Calculated properties

Compound & Case & Method & Remark & 0 K thermochemical threshold energy [eV] \\
\hline
HfO⁺ formation from gas-phase Hf(O)H (e⁻ + Hf(O)H → HfO⁺ + H + 2e⁻) & - & CCSD(T)//ωB97X-D3(BJ) & not checked against measurements & 9.95 \\
gas-phase dissociative electron attachment e⁻ + InCl(OEt) → InCl + OEt⁻ & - & ωB97M-V//ωB97X-D3(BJ) & not checked against measurements & -0.56 \\
gas-phase dissociative ionization e⁻ + TaCl4(NEt2) → TaCl4⁺ + NEt2 + 2 e⁻ & - & B2GP-PLYP-D3(BJ)//ωB97X-D3(BJ) & not checked against measurements & 10.59 \\
gas-phase dissociative electron attachment e⁻ + Al(OiPr) → Al + OiPr⁻ & - & B2GP-PLYP-D3(BJ)//ωB97X-D3(BJ) & not checked against measurements & 3.36 \\
the gas-phase dissociative electron attachment e⁻ + RhF2 → RhF⁻ + F & - & PBE0-D3(BJ)//ωB97X-D3(BJ) & not checked against measurements; a ground state's spin is unsure & 3.12 \\
gas-phase reaction e + SnH$_2$I$_2$ → SnHI$_2$ + H⁺ + 2e & - & ωB97M-V//ωB97X-D3(BJ) & not checked against measurements & 16.36 \\
gas-phase dissociative ionization e⁻ + Mo(CO)2(CNMe) → Mo(CO)(CNMe)⁺ + CO + 2 e⁻ & CNMe: methyl isocyanide & CCSD(T)//ωB97X-D3(BJ) & not checked against measurements; some of this molecule's thresholds have a large triples correction & 8.13 \\
gas-phase dissociative ionization e⁻ + Ta(NtBu)(NEt2) → Ta(NtBu)⁺ + NEt2 + 2 e⁻ & - & ωB97M-V//ωB97X-D3(BJ) & not checked against measurements; a ground state's spin is unsure; spin-contaminated & 10.55 \\
gas-phase dissociative electron attachment e⁻ + BMe2(NHtBu) → BMe(NHtBu) + CH3⁻ & - & B2GP-PLYP-D3(BJ)//ωB97X-D3(BJ) & not checked against measurements & 4.25 \\
gas-phase dissociative electron attachment e⁻ + SiH3(NMe2) → SiH3⁻ + NMe2 & - & CCSD(T)//ωB97X-D3(BJ) & not checked against measurements & 2.46 \\
dissociative electron attachment to gas-phase H$_3$PO$_3$ yielding H⁻ and PO(OH)$_2$ & parent molecule: phosphonic acid & r²SCAN-D4//ωB97X-D3(BJ) & not checked against measurements & 3.02 \\
BH$_2$(AsH$_3$)⁺ formation from gas-phase BH$_3$(AsH$_3$) (e⁻ + BH$_3$(AsH$_3$) → BH$_2$(AsH$_3$)⁺ + H + 2e⁻) & - & CCSD(T)//ωB97X-D3(BJ) & not checked against measurements & 10.52 \\